DFT-HSE06 predicts that vanadium (V, which isn't a vacancy) on Al's site in wurtzite AlN in P63mc (charge -1, spin 3/2, about C1 symmetry, nucleus: Al with 4 N at 1.85 to 1.91 Å, 3.03 Å from the atom with the most spin, mean of 2 alike) (remark: the isotropic part lacks core polarization) has a principal ²⁷Al hyperfine value (smallest in size) of 4.30 MHz, a principal ²⁷Al hyperfine value (middle in size) of 4.53 MHz and a principal ²⁷Al hyperfine value (largest in size) of 6.35 MHz.
ωB97M-V/C-PCM//B3LYP-D4 predicts that HF + Si(OH)$_3$(CH$_2$F) → CH$_3$F + SiF(OH)$_3$ (in water) (undissociated molecules at 1 mol/L in pure water, no explicit solvent) (remark: checked against only a few measurements) has a Gibbs energy of reaction at 25 °C of -160.0 kJ/mol.
RPBE predicts that a single Ag adatom on Co(0001) under 1.5% of biaxial tension (remark: not checked against measurements) has a hopping diffusion barrier in the easiest direction of 0.038 eV.
RPBE//rev-vdW-DF2 gives Rh(acac)(cod) adsorbed on Rh(100) (acac: acetylacetonate, cod: 1,5-cyclooctadiene) (remark: the same calculation in rev-vdW-DF2 missed its lab check; some starts fell apart, so it may be short-lived) an adsorption energy (negative if bound) of 0.02 eV and a formation energy (against Rh(s), CH4(g), H2O(g) and H2(g)) of 15.69 eV.